| Compound | Symmetry | System | Method | Result |
|---|---|---|---|---|
| cubic HfRuIrAl intermetallic | F4̄3m | uniaxial [111] strain of -1% | PBEsol+DMFT | largest lasting moment of a d shell in the paramagnet 0.017 μB; largest instantaneous moment of a d shell 1.404 μB |
| Hf5Pd | P4/mmm | - | PBEsol+DMFT | largest lasting moment of a d shell in the paramagnet 0.021 μB; largest instantaneous moment of a d shell 0.795 μB; mass enhancement of the quasiparticles 1.001 |
| WMn2Si | Fm-3m | - | PBEsol+DMFT | largest lasting moment of a d shell in the paramagnet 0.112 μB; largest instantaneous moment of a d shell 1.771 μB; mass enhancement of the quasiparticles 1.225 |
| PrMn2SiGe | Cmcm | - | PBEsol+DMFT | largest lasting moment of a d shell in the paramagnet 2.020 μB; largest instantaneous moment of a d shell 2.674 μB |
| TiSnPtSe6 | P312 | at 6 GPa | PBEsol+DMFT | largest lasting moment of a d shell in the paramagnet 0.116 μB; largest instantaneous moment of a d shell 1.437 μB; mass enhancement of the quasiparticles 1.116 |
| NiAs-type NbS | - | - | PBEsol+DMFT | largest lasting moment of a d shell in the paramagnet 0.103 μB; largest instantaneous moment of a d shell 1.693 μB; mass enhancement of the quasiparticles 1.122 |
| monoclinic TaV₅ intermetallic | C2/m | - | PBEsol+DMFT | largest lasting moment of a d shell in the paramagnet 0.374 μB; largest instantaneous moment of a d shell 1.929 μB; mass enhancement of the quasiparticles 1.341 |
| HfRhAu2 | P4/mmm | - | PBEsol+DMFT | largest lasting moment of a d shell in the paramagnet 0.074 μB; largest instantaneous moment of a d shell 1.194 μB; mass enhancement of the quasiparticles 1.038 |
| C15 ZrCo₂ | - | - | PBEsol+DMFT | largest lasting moment of a d shell in the paramagnet 0.231 μB; largest instantaneous moment of a d shell 1.479 μB; mass enhancement of the quasiparticles 1.410 |
| orthorhombic tantalum niobium hafnium nitride TaNb₂HfN₄ | Pmm2 | - | PBEsol+DMFT | largest lasting moment of a d shell in the paramagnet 0.100 μB; largest instantaneous moment of a d shell 1.575 μB; mass enhancement of the quasiparticles 1.061 |
| tetragonal Ti₂Au intermetallic | I4/mcm | - | PBEsol+DMFT | largest lasting moment of a d shell in the paramagnet 0.298 μB; largest instantaneous moment of a d shell 1.697 μB; mass enhancement of the quasiparticles 1.268 |
| cubic MgRuPdIn intermetallic | F4̄3m | (111) in-plane biaxial strain of -2.4% | PBEsol+DMFT | largest lasting moment of a d shell in the paramagnet 0.143 μB; largest instantaneous moment of a d shell 1.385 μB; mass enhancement of the quasiparticles 1.237 |
| CaCuO2 | P4/mmm | +0.8% biaxial strain in the (110) plane | PBEsol+DMFT | largest lasting moment of a d shell in the paramagnet 0.242 μB; largest instantaneous moment of a d shell 0.793 μB; mass enhancement of the quasiparticles 2.115 |
| tetragonal MnCoZn₄ intermetallic | P4/mmm | - | PBEsol+DMFT | largest lasting moment of a d shell in the paramagnet 2.776 μB; largest instantaneous moment of a d shell 3.089 μB |
| monoclinic nickel silicide NiSi | C2/m | - | PBEsol+DMFT | largest lasting moment of a d shell in the paramagnet 0.000 μB; largest instantaneous moment of a d shell 0.967 μB; mass enhancement of the quasiparticles 1.127 |
| orthorhombic Co₂Ni₂AsP | Imma | - | PBEsol+DMFT | largest lasting moment of a d shell in the paramagnet 0.053 μB; largest instantaneous moment of a d shell 1.372 μB; mass enhancement of the quasiparticles 1.378 |